Simulation summary

We ran OFR2 on the neutral point defect Ta_Hf (site 2 of 2) in C₆Hf₃NbTa₂ (P-3m1) (simulation box of 36 atoms) and found that its density of states within about 0.4 eV of the Fermi level is 0.283 states/eV per atom.